TaZr3Si4Te4 (space group I4mm) by r2SCAN+D3(BJ) → computed band gap E_g 0.00 eV
Mg2Cd2SeTe3 (space group Pmm2) by DFT-r2SCAN → computed band gap E_g 1.76 eV
Ga3NAs2 (space group Imm2) by HISS (remark: doubtful) → computed band gap E_g 0.51 eV
SiSn (space group Imm2), -1.5% uniaxial strain along [001] by DFT-HSE06 → computed band gap E_g 0.37 eV